Simulation summary

We ran transition-state theory on HSE06-D3(BJ)//r²SCAN+rVV10 on the reaction O-H* + InCp → O-In* + CpH (InCp = (cyclopentadienyl)indium) at a full inhibitor layer of (dimethylamino)trimethylsilane (bound by SiMe3(NMe2) + H* → SiC3H9* + C2H7N; 2.8 per nm²), less one molecule per cell, on amorphous SiO2 with 4.1 OH per nm² (1.45 nm² cell, gas at 10 Pa) (remark: not checked against measurements; one patch of a glass that a learned potential made; the slab has a lower form; with estimated vibrations) and found that its Arrhenius Ea of the reaction from the adsorbed state at 250 °C is 0.79 eV, its log10 of the surface reaction rate constant relative to the adsorbed state, k in s⁻¹, T = 250 °C is 5.2, its lg(k_rev/s⁻¹), T = 250 °C is 6.6, its Arrhenius activation energy for desorption of the gaseous product at 250 °C is 0.46 eV, its log10 of the desorption rate constant of the gaseous product in s⁻¹ at 250 °C is 11.4 and its log10 of the reactive sticking coefficient at 250 °C is -5.6.

When Mg2Au (Pnma) (r²SCAN meta-GGA geometry, axes labelled c, a, b from longest to shortest) is calculated with LAK, the ballistic conductance per unit area across the (111) plane is 0.710 ×10¹⁵ S/m².